Simulation summary

At the LDA level, TlPtBiO₆ (space group P312, trigonal) shows a density of states N(E) averaged over approximately EF ± 0.2 eV of 0.188 states/eV per atom.
At the HSE06 level, GeBi2Sb2Te7 (space group P-3m1) shows a me* of 0.15 m_e.
According to LAK, ZrSe₃ (space group P2₁/m, monoclinic) has a photon energy at which the absorption coefficient reaches 10 μm⁻¹ of 1.891 eV, a reflectance at 589 nm of 30.90 %, a RI at 589 nm of 3.404, a k at 589 nm of 0.557, a RI at 193 nm of 1.756 and a k at 193 nm of 2.139.
According to GLLB-SC, CdClI (space group P2₁/m, monoclinic) (+3.6% [001] uniaxial strain) (remark: doubtful) has a directional harmonic mean hole mass ⟨1/mh*⟩⁻¹ of 0.734 m_e.